{"formula": "ScAl7N8", "sg": "Cm, monoclinic", "case": "Cl interstitial defect, ordered alloy", "xc": "r2SCAN meta-GGA", "remark": "the guest may have taken a host atom's site; this charge state isn't settled", "Bader charge of the Cl atom in charge state +4 [e]": -0.93}